When Ge1 S2 Se3 Y6 (C2/m, monoclinic) is calculated with r2SCAN, the E<sub>form</sub> is -2.01 eV atom⁻¹.
When Ga1 Ru5 Ti4 (P4/mmm, tetragonal) is calculated with r2SCAN, the volume-normalised absorption cross-section of a small spherical particle in water over 400–700 nm is 6.4 μm²/μm³ and the volume-normalised absorption cross-section of a small spherical particle in water over 700–1350 nm is 2.3 μm²/μm³.
When Rh9 Si5 Y4 (R-3m, rhombohedral) is calculated with r2SCAN, the Re(ε) at 633 nm is -2.4 and the optical dielectric constant (imaginary part, 633 nm) is 21.
We ran HSE06 on Br6 Li2 Zr1 (P-31m, trigonal) and found that its computed minimum direct band gap is 3.87 eV, its computed band-gap energy (incl. SOC) is 3.63 eV and its computed minimum vertical band gap in the presence of SOC is 3.70 eV.